Simulation summary

## BaYCuTe3 (Cmcm)
HSE06 hybrid DFT results
p-type Fermi surface complexity factor calculated with the HSE06 hybrid functional: 0.9
mh* in the lightest direction (HSE06): 0.27 mₑ
maximum effective mass of holes over all directions with the HSE06 hybrid functional: 0.76 mₑ
smallest HSE06-calculated vertical energy distance from the hole band to the next band near the VB edge: 0.09 eV
assured hole complexity factor calculated with the HSE06 hybrid functional: 0.9
assured DOS mass md* for holes from HSE06: 0.37 mₑ

## InLiGe₂O₆ (C2/c)
r2SCAN meta-GGA results
V/N: 12 A^3/atom